one Au adatom at the A step of Zr(0001), the step with a square microfacet; PBEsol; distance to the nearest Zr atom at the step's foot 2.77 angstrom; absolute Hirshfeld spin magnetic moment at the base of the step 0.00 μB